First-principles data

r2SCAN+rVV10 predicts that samarium-doped Hf0.5Zr0.5O2 in the polar Pca2_1 phase, Sm on 12.5% of cation sites with compensating V_O on 3.12% of O sites (zero stress, one Hf14Zr14Sm4O62 special quasirandom structure (SQS)) (remark: the polar phase is strongly distorted) has an average Bader charge per Sm atom of 2.21 e, an average Bader charge per Hf atom of 2.72 e, an average Bader charge per Zr atom of 2.69 e and an average Bader charge per O atom of -1.36 e.
r2SCAN+rVV10 predicts that tetragonal (P42/nmc) HfO2:Sm with Sm at a cation-site fraction of 18.8% and compensating V_O at an O-site fraction of 4.69% (zero stress, one Hf26Sm6O61 special quasirandom structure (SQS)) (remark: the tetragonal cell is distorted, and is tetragonal only on average; nearer to cubic than to tetragonal) has an average Bader charge per Sm atom of 2.21 e, an average Bader charge per Hf atom of 2.73 e and an average Bader charge per O atom of -1.38 e.
r2SCAN+rVV10 predicts that antipolar orthorhombic Pbca ZrO2 with a samarium cation fraction of 6.25% and a compensating oxygen-vacancy concentration of 1.56% of O sites (zero stress, one Zr30Sm2O63 special quasirandom structure (SQS)) has an average Bader charge per Sm atom of 2.19 e, an average Bader charge per Zr atom of 2.69 e and an average Bader charge per O atom of -1.35 e.